formula	space group	case	method	remark	result
monoclinic AuNO₂F₆	P2/m, No. 10	-	HSE06+D3(BJ)	doubtful	hole effective mass (harmonic mean over directions) 4.233 m_e
orthorhombic strontium iridium copper nitride Sr₂IrCuN₂	Pmmm, No. 47	in the Ca₂IrCuN₂ lattice	r2SCAN meta-GGA	-	⟨dNN⟩ 2.073 angstrom; mean bond length between the Sr site and its 4 nearest neighbours 2.543 angstrom
rhombohedral indium bismuth telluride InBiTe₂	R3m, No. 160	-	DFT (PBEsol)	-	incompressibility 31 GPa
Li2SrPbBi2	P-3m1	-	B1WC	-	calculated band gap Eg 0.49 eV
Ru4AlGa3	Im-3m	-	PET-OMAD-S (machine-learned potential)	-	incompressibility 207 GPa
rhombohedral magnesium zinc tin selenide MgZn₂Sn₂Se₅	R3m, No. 160	-	optB86b-vdW	-	mean density of states in a window of roughly ±0.2 eV centred on EF 0.100 states/eV per atom
trigonal Si₃C	P3m1, No. 156	-	r2SCAN meta-GGA	-	cell volume per atom 14.8 Å³ per atom
orthorhombic gallium yttrium nitride GaY₄N₅	Imm2, No. 44	-	DFT (PBEsol)	without LO-TO splitting	highest phonon wavenumber at q = 0 (without LO–TO splitting) 591 1/cm